First-principles data

* tetragonal Rh3Zr2Ca (0 0 1) [P4/mmm], slab: large: RPBE adsorption energy of H2O by RPBE -0.52 eV, adsorption energy of NH3 by RPBE -0.50 eV, adsorption energy of H2O less that of NH3 by RPBE -0.025 eV